According to DFT (PBEsol), the neutral C vacancy in K2MgC2O6 (R-3m) (33-atom cell) has a mean outward relaxation of the nearest neighbours around the defect of -0.088 angstrom and a maximum host-atom displacement of 0.413 angstrom.
According to DFT (r2SCAN), neutral antisite Co on the Ge sublattice in spinel cobalt orthogermanate (28-atom cell) (remark: doubtful: the run may have ended in a false, metastable or unconverged electronic or spin state) has a mean outward relaxation of the nearest neighbours around the defect of 0.122 angstrom and a maximum host-atom displacement of 0.132 angstrom.
At the DFT (r2SCAN) level, a neutral Mo-on-Hf antisite (site 3 of 3) in Hf3MoC2Si2 (P3m1) (32-atom cell) shows a mean outward relaxation of the nearest neighbours around the defect of -0.011 angstrom and a maximum host-atom displacement of 0.225 angstrom.
According to DFT (r2SCAN), the neutral Zn vacancy (site 2 of 2) in MgZn2S3 (P63mc) (36-atom cell) has a mean outward relaxation of the nearest neighbours around the defect of 0.055 angstrom and a maximum host-atom displacement of 0.086 angstrom.
At the DFT (r2SCAN) level, the neutral Al vacancy in chalcopyrite silver thioaluminate (40-atom cell) shows a mean outward relaxation of the nearest neighbours around the defect of -0.065 angstrom and a maximum host-atom displacement of 0.205 angstrom.
According to DFT (PBEsol), neutral antisite Fe on the Mn sublattice in MnFeGa (I4mm) (27-atom cell) (remark: doubtful) has a mean outward relaxation of the nearest neighbours around the defect of 0.003 angstrom and a maximum host-atom displacement of 0.021 angstrom.
At the DFT (r2SCAN) level, the neutral Mg vacancy in Mg2NiAg (Fm-3m) (32-atom cell) shows a mean outward relaxation of the nearest neighbours around the defect of -0.147 angstrom and a maximum host-atom displacement of 0.286 angstrom.
At the DFT (r2SCAN) level, the neutral N vacancy (next to 2 Hf and 4 Ti) in HfTi4MoN6 (C2/m) (36-atom cell) shows a mean outward relaxation of the nearest neighbours around the defect of 0.054 angstrom and a maximum host-atom displacement of 0.107 angstrom.
At the hybrid DFT (HSE06) level, the neutral S vacancy (3-fold site) in AuSbOS (P21) (32-atom cell) shows a mean outward relaxation of the nearest neighbours around the defect of -0.417 angstrom and a maximum host-atom displacement of 1.454 angstrom.
According to DFT (r2SCAN), neutral antisite P on the As sublattice (next to 2 Al and 2 In) in In5AlP4As2 (Pm) (24-atom cell) has a mean outward relaxation of the nearest neighbours around the defect of -0.056 angstrom and a maximum host-atom displacement of 0.059 angstrom.
According to DFT (r2SCAN), a neutral V-on-La antisite in LaVO3 (R-3c) (30-atom cell) (remark: not the ground state) has a mean outward relaxation of the nearest neighbours around the defect of -0.314 angstrom and a maximum host-atom displacement of 0.320 angstrom.
According to DFT (r2SCAN), the neutral Nb vacancy (site 1 of 2) in Hf2TaNb3C6 (P-3m1) (36-atom cell) has a mean outward relaxation of the nearest neighbours around the defect of 0.071 angstrom and a maximum host-atom displacement of 0.089 angstrom.